First-principles data

compound  symmetry  functional  remark  ΔH$_f$ [eV per atom]  measured
hafnium titanium molybdenum telluride (HfTi$_3$MoTe$_{10}$)  P3m1, trigonal  PET-OMat-S (machine-learned potential)  doubtful: it includes the strain energy of another functional's geometry  -0.58  -
intermetallic HfMn$_3$Zn$_8$  P3m1, trigonal  PBEsol  -  0.02  -
Sr2NCl  Fd-3m  PBEsol  -  -1.49  -
rubidium iron fluoride (RbFeF$_6$)  R$\bar{3}$, rhombohedral  r2SCAN  -  -2.35  -
U2Ta  I4/mmm  HSE06  -  0.19  -
copper indium bismuth antimonide (Cu$_6$In$_2$BiSb)  P$\bar{6}$m2, hexagonal  PBEsol  -  0.18  -
Hf2VSi2  P4/mbm  r2SCAN  -  -0.77  -
intermetallic MnNi$_6$Zn  P$\bar{6}$m2, hexagonal  MACE-MPA-0 (machine-learned potential)  -  -0.10  -
rubidium iridium bromide (Rb$_2$IrBr$_5$)  P4/mmm, tetragonal  PBEsol  -  -1.11  -
intermetallic Ni$_4$Sn  R$\bar{3}$m, rhombohedral  PBEsol  -  0.35  -
Zr2Fe2GeSb  I-42d  HSE06  doubtful: it includes the strain energy of another functional's geometry  -0.33  -
intermetallic SrMnPb  P4/nmm, tetragonal  HSE06  not the ground state; doubtful: it includes the strain energy of another functional's geometry  -0.36  -
intermetallic Co$_8$Ni  I4/mmm, tetragonal  PBEsol  -  0.02  -
PtRuF6  P312  PBEsol  -  -1.31  -
Sn3Ti3CoSeS  P-6  PBEsol  -  -0.35  -
Ni2Ag6In  Immm  HSE06  -  0.14  -
intermetallic PdNi$_3$Au$_3$In$_5$  P3m1, trigonal  LDA  -  -0.12  -
intermetallic Zr$_3$Ti$_2$VPd$_2$  C2, monoclinic  PET-OMat-S (machine-learned potential)  -  -0.25  -
Hg$_3$Zn$_5$S$_6$Te$_2$  P3m1, trigonal  mBEEF  doubtful: it includes the strain energy of another functional's geometry  -0.48  -
intermetallic Ni$_5$In$_2$Sn  I4/mmm, tetragonal  AM05  doubtful: it includes the strain energy of another functional's geometry  -0.03  -
yttrium copper germanide (Y$_2$CuGe$_6$)  Amm2, orthorhombic  SCAN  doubtful: it includes the strain energy of another functional's geometry  -0.50  -
CrCu3  Pm-3m  HSE06  not the ground state; doubtful: it includes the strain energy of another functional's geometry  0.11  -
ThTlLiSe3  Cmcm  PBEsol  -  -1.25  -
C$_2$P$_4$O$_4$Se$_3$  C2/c, monoclinic  r2SCAN+D3(BJ)  -  -0.61  -
MgHg3SeTe3  R3m  r2SCAN  -  -0.46  -
ScHfAu4Si2  Amm2  PBEsol  -  -0.54  -
intermetallic ZrAgIn  P$\bar{6}$2m, hexagonal  PBEsol  -  -0.23  -
MgHgSi$_2$P$_4$  I$\bar{4}$, tetragonal  PET-OMat-S (machine-learned potential)  -  -0.26  -
Y2GeO5  C2/c  SCAN  doubtful: it includes the strain energy of another functional's geometry  -3.25  -
Sn2ZnS2Se  Cmc21  MS0  doubtful: it includes the strain energy of another functional's geometry  -0.40  -
Sr2CoPt3Si4  P-4m2  WC  -  -0.87  -
SrTiO3  I4/m  r2SCAN  -  -3.32  SrTiO3 (Pm-3m): formation enthalpy = -1672.4 kJ/mol (298 K)